Computed values

We ran DD-RSH-CAM on Re on Sn's site in inverse spinel Zn2SnO4 in P4122 and found that its emission bandwidth at room temperature for hole capture by a center of charge +1 is 0.75 eV. When a Zr_Mg center in normal spinel magnesium aluminate is calculated with HSE06, the emission bandwidth at room temperature for hole capture by a center of charge +1 is 0.81 eV.